Computed values

With r²SCAN+rVV10, we obtain for monoclinic Cr1 F5 K2 O1 (C2/c) a calculated widest band gap in the vicinity of the Fermi level of 1.684 eV and a calculated E_gap (HOMO-LUMO) of 1.684 eV.
With DFT (r2SCAN), we obtain for a Zn substitutional on Si (Zn(Si)) in beta-cristobalite silicon(IV) oxide (I-42d) (1 of 8 replaced) a calculated widest band gap in the vicinity of the Fermi level of 5.324 eV and a calculated E_gap (HOMO-LUMO) of 0.597 eV. Experimentally, undoped SiO2 (phase not stated) has a band gap of 9.0 eV (indirect).